Computed values

r2SCAN+rVV10 gives the reaction O-[C4H12NSi]* + Ru(EtCp)(dmpd) → O-Ru(EtCp)* + [C4H12NSi]dmpd (Ru(EtCp)(dmpd) = (2,4-dimethylpentadienyl)(ethylcyclopentadienyl)ruthenium) at a full inhibitor layer of bis(dimethylamino)dimethylsilane (bound by SiMe2(NMe2)2 + H* → SiC4H12N* + C2H7N; 0.7 per nm²) on methylated amorphous SiO2 (a model of SiOCH), with 2.8 Si-CH3 and 1.4 OH per nm² (1.45 nm² cell) (remark: one patch of a glass that a learned potential made; the slab may have a lower form) a Si–C distance of the forming or breaking bond in the activated complex of 2.36 Å, a Ru–O distance of the forming or breaking bond in the activated complex of 3.17 Å, a Si–O distance of the forming or breaking bond in the activated complex of 1.84 Å, a shortest reacting Ru–C bond distance in the transition-state structure, of 5 of 2.15 Å and a longest reacting Ru–C distance at the TS (of 5) of 3.53 Å.